With DD-RSH-CAM, with the vacuum from r2SCAN, we obtain for a (10-110)-oriented surface of Cu4AuSc5O10 [R-3m] a depth of the valence band maximum below the vacuum level from DD-RSH-CAM of 5.48 eV and a DD-RSH-CAM electron affinity of 1.49 eV.
Calculations on a (11-1)-oriented surface of ZnTeO4 [P21/c] with DD-RSH-CAM, with the vacuum from r2SCAN+rVV10 yield a depth of the valence band maximum below the vacuum level from DD-RSH-CAM of 9.89 eV and a DD-RSH-CAM electron affinity of 6.01 eV.
Calculations on the (100) surface of Pb2SiO5 [C2/c] with DD-RSH-CAM, with the vacuum from r2SCAN+rVV10 yield a depth of the valence band maximum below the vacuum level from DD-RSH-CAM of 7.63 eV and a DD-RSH-CAM electron affinity of 3.76 eV.
Calculations on the (11-20) surface of Th3O4NF [P3m1] with DD-RSH-CAM, with the vacuum from r2SCAN yield a depth of the valence band maximum below the vacuum level from DD-RSH-CAM of 4.82 eV and a DD-RSH-CAM electron affinity of -0.43 eV.
With DD-RSH-CAM, with the vacuum from r2SCAN+rVV10, we obtain for the (001) surface of Pb2LaO3I [Pmma] a depth of the valence band maximum below the vacuum level from DD-RSH-CAM of 5.06 eV and a DD-RSH-CAM electron affinity of 1.38 eV.
With DD-RSH-CAM, with the vacuum from r2SCAN+rVV10, we obtain for the (001) surface of Na2RaSrAs2 [P4/nmm] a depth of the valence band maximum below the vacuum level from DD-RSH-CAM of 1.94 eV and a DD-RSH-CAM electron affinity of 0.79 eV.